| Formula | System | Functional | Result |
|---|---|---|---|
| gaseous TiCl4 | name: titanium tetrachloride | ωB97M-V//ωB97X-D3(BJ) | Cl 3p share of the orbital emptied by vertical ionization 100 %; root-mean-square radius of the orbital emptied by vertical ionization 2.3 Å |
| gaseous NiCl2(NH3) | name: amminedichloronickel | ωB97M-V//ωB97X-D3(BJ) | Cl 3p share of the orbital emptied by vertical ionization 68 %; Ni 3d share of the orbital emptied by vertical ionization 32 %; root-mean-square radius of the orbital emptied by vertical ionization 2.0 Å |
| gaseous WCl5(OH) | name: pentachloro(hydroxo)tungsten | ωB97M-V//ωB97X-D3(BJ) | Cl 3p share of the orbital emptied by vertical ionization 98 %; root-mean-square radius of the orbital emptied by vertical ionization 2.0 Å |
| gaseous BHCl2 | name: dichloroborane | ωB97M-V//ωB97X-D3(BJ) | Cl 3p share of the orbital emptied by vertical ionization 77 %; H 1s share of the orbital emptied by vertical ionization 18 %; root-mean-square radius of the orbital emptied by vertical ionization 1.9 Å |
| gaseous AsCl2(OEt) | name: dichloro(ethoxy)arsine | ωB97M-V//ωB97X-D3(BJ) | Cl 3p share of the orbital emptied by vertical ionization 52 %; As 4p share of the orbital emptied by vertical ionization 23 %; As 4s share of the orbital emptied by vertical ionization 15 %; O 2p share of the orbital emptied by vertical ionization 4 %; root-mean-square radius of the orbital emptied by vertical ionization 2.0 Å |
| gaseous AuCl(PH3) | name: chloro(phosphine)gold | ωB97M-V//ωB97X-D3(BJ) | Cl 3p share of the orbital emptied by vertical ionization 83 %; Au 5d share of the orbital emptied by vertical ionization 14 %; root-mean-square radius of the orbital emptied by vertical ionization 1.6 Å |
| gaseous GaCl3(CO) | name: carbonyltrichlorogallium | ωB97M-V//ωB97X-D3(BJ) | Cl 3p share of the orbital emptied by vertical ionization 100 %; root-mean-square radius of the orbital emptied by vertical ionization 2.4 Å |
| gaseous AlHCl2 | name: dichlorohydridoaluminium | ωB97M-V//ωB97X-D3(BJ) | Cl 3p share of the orbital emptied by vertical ionization 66 %; H 1s share of the orbital emptied by vertical ionization 29 %; root-mean-square radius of the orbital emptied by vertical ionization 2.1 Å |
| gaseous PdCl | name: palladium monochloride | ωB97M-V//ωB97X-D3(BJ) | Cl 3p share of the orbital emptied by vertical ionization 73 %; Pd 4d share of the orbital emptied by vertical ionization 26 %; root-mean-square radius of the orbital emptied by vertical ionization 1.5 Å |
| gaseous GaCl3(AsH3) | name: (arsine)trichlorogallium | ωB97M-V//ωB97X-D3(BJ) | Cl 3p share of the orbital emptied by vertical ionization 59 %; As 4p share of the orbital emptied by vertical ionization 28 %; As 4s share of the orbital emptied by vertical ionization 6 %; H 1s share of the orbital emptied by vertical ionization 5 %; root-mean-square radius of the orbital emptied by vertical ionization 2.5 Å |
| gaseous BCl2(OtBu) | name: (tert-butoxy)dichloroborane | ωB97M-V//ωB97X-D3(BJ) | Cl 3p share of the orbital emptied by vertical ionization 52 %; C 2p share of the orbital emptied by vertical ionization 22 %; O 2p share of the orbital emptied by vertical ionization 19 %; H 1s share of the orbital emptied by vertical ionization 4 %; root-mean-square radius of the orbital emptied by vertical ionization 2.3 Å |
| gaseous AgCl(CNMe) | name: chloro(methyl isocyanide)silver | ωB97M-V//ωB97X-D3(BJ) | Cl 3p share of the orbital emptied by vertical ionization 90 %; Ag 4d share of the orbital emptied by vertical ionization 8 %; root-mean-square radius of the orbital emptied by vertical ionization 1.4 Å |
| gaseous GeCl3(OH) | name: trichloro(hydroxy)germane | ωB97M-V//ωB97X-D3(BJ) | Cl 3p share of the orbital emptied by vertical ionization 99 %; root-mean-square radius of the orbital emptied by vertical ionization 2.2 Å |
| gaseous GeCl(OEt) | name: chloro(ethoxo)germanium | ωB97M-V//ωB97X-D3(BJ) | Cl 3p share of the orbital emptied by vertical ionization 32 %; Ge 4s share of the orbital emptied by vertical ionization 28 %; Ge 4p share of the orbital emptied by vertical ionization 23 %; O 2p share of the orbital emptied by vertical ionization 9 %; root-mean-square radius of the orbital emptied by vertical ionization 1.9 Å |
| gaseous TeCl4 | name: tellurium tetrachloride | ωB97M-V//ωB97X-D3(BJ) | Cl 3p share of the orbital emptied by vertical ionization 77 %; Te 5p share of the orbital emptied by vertical ionization 11 %; Te 5s share of the orbital emptied by vertical ionization 10 %; root-mean-square radius of the orbital emptied by vertical ionization 2.4 Å |
| gaseous InHFCl | name: chlorofluorohydridoindium | ωB97M-V//ωB97X-D3(BJ) | Cl 3p share of the orbital emptied by vertical ionization 86 %; H 1s share of the orbital emptied by vertical ionization 7 %; F 2p share of the orbital emptied by vertical ionization 4 %; root-mean-square radius of the orbital emptied by vertical ionization 1.6 Å |